DFT results

formula; symmetry; method; result
La4TeSeS2; P2/m; r2SCAN+rVV10; "Drude plasma frequency 2.66 eV; RMS Fermi velocity 4.52 ×10⁵ m/s; ρ_0λ product 33.5 ×10⁻¹⁶ Ω m²; lowest free-carrier plasma energy 1.66 eV; ħω_p (max) 3.10 eV; figure of merit ρλ along the optimal transport axis 25.6 ×10⁻¹⁶ Ω m²"
C10H16Cl6; #15; r2SCAN+rVV10 shifted to the HSE06 gap; "photon energy hν at the 1 per micron onset of direct absorption 7.27 eV; calculated E_onset − E_g 0.40 eV; photon energy hν at the 10 per micron onset of direct absorption 7.46 eV; 589 nm absorption coefficient due to k-conserving transitions 0.00 per μm; theoretical maximum power conversion efficiency of a 0.5 μm thick solar cell from direct absorption 0.0 %"
Na3Sr3GaP4; P63mc; hybrid DFT (HSE06); "calculated min. direct gap 1.41 eV; calculated band gap with SOC 1.41 eV"
Y2MgPt4Al3; P-4m2; DFT (r2SCAN); "average Bader charge of Y 1.82 e; average Bader charge of Mg 1.57 e; average Bader charge of Pt -2.63 e; average Bader charge of Al 1.77 e"